## O vacancy with added 2 F near the interface of amorphous SiO₂ on amorphous InGaZnO₄ (model 2), 0.4 Å into the amorphous SiO2 from interface 1
HSE results
remark: one site in one model; shallow levels aren't counted
stable charge across the gap of amorphous InGaZnO4: 0.00 e

## an O vacancy with added F near the interface of amorphous Al2O3 on amorphous InGaZnO4, 0.4 Å into the amorphous Al2O3 from interface 2
HISS results
remark: one site in one model; shallow levels aren't counted
stable charge across the gap of amorphous InGaZnO4: 1 e

## H interstitial near the amorphous HfO₂/amorphous InGaZnO₄ interface, 5.8 Å into the amorphous InGaZnO4 from interface 1, bonded to 1 O at charge +1, bonded to 1 Ga + 1 In + 1 Zn at charge -1
HISS results
remark: one site in one model; shallow levels aren't counted
stable charge across the gap of amorphous InGaZnO4: 1 e